Computed values

neodymium orthotantalate (space group I222, No. 23) by r2SCAN, quasi-harmonic to first order => mean linear thermal expansion at 300 K by r2SCAN 9.5 10⁻⁶/K, mean linear thermal expansion from 300 to 1000 K by r2SCAN 10.5 10⁻⁶/K, mean Grüneisen parameter at 300 K by r2SCAN 1.51, thermal pressure coefficient at 300 K by r2SCAN 3.37 MPa/K [experiment: NdTaO4 (fergusonite, C2/c): linear thermal expansion coefficient = 9.87 10⁻⁶/K (dilatometry)]
Mn2CaP2 (space group P-3m1, No. 164) by r2SCAN, quasi-harmonic to first order => mean linear thermal expansion at 300 K by r2SCAN 12.0 10⁻⁶/K, mean linear thermal expansion from 300 to 1000 K by r2SCAN 12.8 10⁻⁶/K, mean Grüneisen parameter at 300 K by r2SCAN 1.18, thermal pressure coefficient at 300 K by r2SCAN 2.27 MPa/K, thermal expansion along a at 300 K by r2SCAN 10.8 10⁻⁶/K, thermal expansion along b at 300 K by r2SCAN 10.8 10⁻⁶/K
trilithium niobate (space group I-42m, No. 121) by r2SCAN, quasi-harmonic to first order => mean linear thermal expansion at 300 K by r2SCAN 15.0 10⁻⁶/K, mean linear thermal expansion from 300 to 1000 K by r2SCAN 18.5 10⁻⁶/K, mean Grüneisen parameter at 300 K by r2SCAN 1.05, thermal pressure coefficient at 300 K by r2SCAN 2.75 MPa/K
Al4CuPtNa2Ge2 (space group I4/mmm, No. 139) by r2SCAN, quasi-harmonic to first order => mean linear thermal expansion at 300 K by r2SCAN 18.4 10⁻⁶/K, mean Grüneisen parameter at 300 K by r2SCAN 1.40, thermal pressure coefficient at 300 K by r2SCAN 2.99 MPa/K
CuZn2ScO4 (space group P-3m1) by r2SCAN, quasi-harmonic to first order => mean linear thermal expansion at 300 K by r2SCAN 4.1 10⁻⁶/K, mean linear thermal expansion from 300 to 1000 K by r2SCAN 5.6 10⁻⁶/K, mean Grüneisen parameter at 300 K by r2SCAN 0.67, thermal pressure coefficient at 300 K by r2SCAN 1.78 MPa/K
Mg6CoO7 (space group R-3) by r2SCAN, quasi-harmonic to first order => mean linear thermal expansion at 300 K by r2SCAN 10.7 10⁻⁶/K, mean linear thermal expansion from 300 to 1000 K by r2SCAN 12.8 10⁻⁶/K, mean Grüneisen parameter at 300 K by r2SCAN 1.58, thermal pressure coefficient at 300 K by r2SCAN 5.28 MPa/K
SnHgCs2S4 (space group P21/c, No. 14) by r2SCAN+rVV10, quasi-harmonic to first order => mean linear thermal expansion at 300 K by r2SCAN 27.9 10⁻⁶/K, mean Grüneisen parameter at 300 K by r2SCAN 0.93, thermal pressure coefficient at 300 K by r2SCAN 1.10 MPa/K
gallium orthovanadate (space group C2/m, No. 12) by r2SCAN, quasi-harmonic to first order => mean linear thermal expansion at 300 K by r2SCAN 7.7 10⁻⁶/K, mean linear thermal expansion from 300 to 1000 K by r2SCAN 8.9 10⁻⁶/K, mean Grüneisen parameter at 300 K by r2SCAN 1.22, thermal pressure coefficient at 300 K by r2SCAN 3.21 MPa/K